Simulation summary

KSn₃Te₄ in Cmmm
functional: r²SCAN+rVV10
ΔH_f: -0.44 eV/atom

calcite-type gallium borate
functional: HSE06
calculated E_g: 6.31 eV

Ca3In2Ge3O12 in Ia-3d, neutral O vacancy
functional: r2SCAN
net magnetic moment of the vacancy supercell relative to the pristine supercell: 0.00 μ_B

PrCu4Al8 in I4/mmm
functional: r2SCAN
remark: 4f levels left out
calculated E_g: 0.00 eV

TlAs in P63mc
functional: r²SCAN+rVV10
remark: with most of the surface rearranged
elongation ratio of the Wulff shape: 1.27
flatness of the equilibrium crystal shape: 1
area fraction of the dominant facet family in the Wulff shape: 37 %
Wulff-averaged surface energy: 0.474 J/m²
ΔE_f (5 nm particle): 0.213 eV/atom
particle sphericity from the Wulff construction: 0.96

orthorhombic calcium bismuth tantalate
functional: r²SCAN+rVV10
ΔH_f: -2.67 eV/atom

CdC₆O₄N₂H₂ in P2₁/c
functional: r²SCAN+rVV10
mass density: 2.88 g/cc
energy above the convex hull of competing phases: 225 meV/atom
cohesive energy (E_coh): 5.41 eV/atom

Zr₃IrS in Cmcm
functional: r2SCAN
bulk elastic modulus: 140 GPa

Ca2Pt2Ga in C2/c
functional: r²SCAN+rVV10
ΔH_f: -1.03 eV/atom

LaAsTe in Pnma, (111) surface
functional: r2SCAN
ionization potential (IP): 4.17 eV

K3Cr(O2)4 in I-42m
functional: r2SCAN
remark: the magnetic order is undecided
total magnetic moment per atom: 0.08 μB/atom

Ca5Nb4O15 in P-3c1
functional: HSE06
calculated E_g (direct): 4.70 eV
bandgap calculated with spin–orbit coupling (SOC): 4.61 eV